Simulation summary

crystal; space group; functional; remark; theoretical electronic band gap [eV]
BaCoGa6; No. 123; hybrid DFT (HSE06); -; 0.00
C18H19Br2FeN6O3S2; No. 9; rVV10; doubtful: the run may have ended in a false, metastable or unconverged electronic or spin state; 0.52